DFT results

Ag2Au7In2(110) slab in C2/m, no. 12, 18.6 Å thick film by r²SCAN -> theoretical energy gap 0.0 eV
Au4InSi3Sr2 in P-4m2, no. 115, Pt_Au defect (site 1 of 3), 25% Pt doping by r2SCAN-L -> DOS near EF (about ±0.4 eV) 0.428 states/eV per atom
Fe5Ni(010) slab in C2/m, no. 12, 10.9 Å thick film by HSE06 (remark: not the ground state) -> DOS near EF (about ±0.2 eV) 0.296 states/eV per atom, degree of spin polarisation around EF -31.30 %, largest local spin magnetic moment μ_spin 3.265 μB
dimagnesium silicide (Mg2Si) in Fm-3m, no. 225, v_Mg (q = 0) defect, Si-rich environment, 48 atoms per supercell by r²SCAN (remark: doubtful) -> E_f 1.7 eV
F5GaTi in C2/c, no. 15 by HSE06 -> theoretical maximum bandgap in the neighbourhood of the Fermi energy 3.201 eV, theoretical electronic gap between occupied and empty levels 3.201 eV
In2TiV3 in Amm2, no. 38 by HSE06 -> DOS near EF (about ±0.4 eV) 0.621 states/eV per atom, G_VRH 73.00 GPa, isotropic Young's modulus in the Voigt–Reuss–Hill (VRH) scheme 186.1 GPa, excess enthalpy over a mechanical mixture of I4/mmm V2In and I4/mmm Ti2In 67.11 meV per atom, Poisson's ratio (Voigt–Reuss–Hill average) 0.275, isotropic aggregate VP 5.674 km/s
Ge2Sn(001) slab in I41/amd, no. 141, H-passivated thin film, t = 9.0 Å by HISS (remark: doubtful: this k-mesh is coarse for a metal) -> electron affinity χ 3.7 eV
Cu2SnCl6, neutral Cu vacancy in a sheet, 36-atom cell by PBEsol -> M_tot per cell 1 μB, largest local spin magnetic moment μ_spin 0.183 μB
Ge3Pu in Pm-3m, no. 221 by PBEsol (remark: not the ground state) -> unit-cell edge length a 4.183 Å; vs observed: a = 4.223 Å (cubic)
MgCu4In in F-43m, Zn substituting for In, 1 in 4 by SG4 -> DOS near EF (about ±0.4 eV) 0.399 states/eV per atom
BiCa2F(110) slab in P21/c, no. 14, 10.6 Å thick film by r²SCAN -> surface energy γ 0.7 J m⁻²
TaVO5 in P4/n, (100) surface, 13.6 Å film by WC (remark: doubtful: it includes the strain energy of another functional's geometry) -> surface energy γ 0.7 J m⁻²